Calculated properties

Crystal; Symmetry; Method; Remark; Result
HfNbMnFe; P4mm, No. 99; DFT (r2SCAN); -; "Néel temperature TN 354 K; width of the magnon spectrum 303 meV; max. magnon speed 35 km s⁻¹; smallest spin wave velocity 22 km s⁻¹"
La2CoAgC; P4/mmm, No. 123; DFT (r2SCAN); The state that began with all its spins parallel has lost its moments, and lies 47 meV per spin above this order in r2SCAN, which is far less than parallel spins do in the model. So its spins don't follow the model, and none of these values can be relied on; Néel temperature TN 274 K